Pt2TiO6 (space group #136) | hybrid DFT (HSE06) | enthalpy of formation: -1.4 eV atom⁻¹
LiLuMg12Se13S (space group #156) | r2SCAN+rVV10 | enthalpy of formation: -1.5 eV atom⁻¹
Ti3NbN4 (space group #160) | DFT (r2SCAN) | enthalpy of formation: -1.7 eV atom⁻¹
Zn3BeSe4 (space group #215) | B3LYP | enthalpy of formation: -0.9 eV atom⁻¹
Ti2CoCu (space group #225) | DFT (r2SCAN) | enthalpy of formation: -0.2 eV atom⁻¹
BaLu2O4 (space group #62) | DFT (r2SCAN) | enthalpy of formation: -3.6 eV atom⁻¹
TmMgS2 (space group Fd-3m) | DFT (r2SCAN) | enthalpy of formation: -1.8 eV atom⁻¹
ordered Ga1.25Al1.75O4 (space group #160) | DFT (r2SCAN) | enthalpy of formation: -2.7 eV atom⁻¹
MoO2 (molybdenum(IV) oxide) (space group #225) | r2SCAN+U | enthalpy of formation: -2.1 eV atom⁻¹; vs measured: MoO2 (P21/c): formation enthalpy -588.9 kJ/mol (298 K)
Na2BaS4 (space group #140) | r2SCAN+rVV10 | enthalpy of formation: -1.3 eV atom⁻¹
CsRbKSb (space group #216) | r2SCAN+rVV10 | enthalpy of formation: -0.6 eV atom⁻¹
Ga3AsS3 (space group P63mc) | r2SCAN+rVV10 | enthalpy of formation: -0.7 eV atom⁻¹
LiIrSe2 (space group P-3m1) | r2SCAN+rVV10 | enthalpy of formation: -0.7 eV atom⁻¹
NaNO (space group #12) | r2SCAN+rVV10 | enthalpy of formation: -0.8 eV atom⁻¹
Ba5Bi6O18 (space group #1) | DFT (r2SCAN) | enthalpy of formation: -1.8 eV atom⁻¹
KTl15Bi4 (space group #123) | r2SCAN+rVV10 | enthalpy of formation: -0.1 eV atom⁻¹